formula, case, functional, remark, reaction energy (each species adsorbed separately) [eV]
the reaction Ir(cod)(Cp)* → Ir(cyclo[CCHCHCHCH])(cod)* + H* on Ir(211), "cod: 1,5-cyclooctadiene", rev-vdW-DF2, "this method puts whole depositions too far uphill; an adsorbate's ring lies on the surface, and has nearly left its metal", -1.48